First-principles data

Crystal & Symmetry & System & Functional & Result & observed \\
\hline
ordered Sn$_{0.2}$Ge$_{0.8}$Se & #62 & - & Meep, on r2SCAN+rVV10 with the gap of HSE06 & wire grid polarizer contrast ratio at 365 nm 42.0 dB; optical transmission through the wire-grid polarizer (WGP) at 365 nm 59 % & - \\
CuS & F-43m & - & r2SCAN & ρ 4.61 g/cm3; formation energy with respect to competing phases 15 meV per atom; atomization energy per atom 3.70 eV per atom; DOS at the Fermi level 0.82 per eV per atom & CuS (P63/mmc): cohesive energy 670.2 kJ/mol (298.15 K, atomisation enthalpy at 298 K); CuS (covellite, P63/mmc): density 4.681 g/cm³ \\
SbTe & P-3m1 & - & rev-vdW-DF2 & ρ 6.38 g/cm3; formation energy with respect to competing phases 1 meV per atom; DOS at the Fermi level 0.02 per eV per atom & - \\
Cs$_4$BaSr$_3$Sb$_3$AsO$_{12}$ & #143 & - & r2SCAN & ΔH$_f$ -2.16 eV per atom & - \\
Pd$_8$Ge & #65 & compare: mixture & LDA & calculated LDA band gap 0.00 eV & - \\
ZrSn$_2$O$_6$ & #65 & temperature: 300 & Boltzmann equation in the hybrid HSE06 & average lattice thermal conductivity at room temperature from the Boltzmann transport equation (HSE06) 28.27 W/mK; HSE06-BTE phonon thermal conductivity at room temperature, minimised over all directions 22.83 W/mK; max/min LTC anisotropy at room temperature (DFT-HSE06 + BTE) 1.71; avg. phonon linewidth/frequency (300 K, BTE, HSE06) 1.10 % & - \\
Ti$_2$Ta$_8$O (001) surface & #12 & - & r2SCAN & E$_{vac}$ − E$_F$ 4.38 eV & - \\
TiTe$_3$ & #11 & spin-orbit: if heavy & Eliashberg theory (on r2SCAN's linear response, with PBEsol's spin-orbit correction) & isotropic Eliashberg T$_c$ 1.7 K; anisotropic Eliashberg Tc with the r2SCAN functional (incl. SOC correction, if any) 2.3 K; electron-phonon coupling constant λ 0.64; r2SCAN logarithmically averaged phonon energy ħω_log, with the spin-orbit coupling correction if any 8.9 meV; linear specific heat coefficient γ$_{el}$ (r2SCAN, incl. any SOC correction) 5.49 mJ/(mol K²); clean-limit London penetration depth (r2SCAN, with any spin-orbit correction) 83 nm & - \\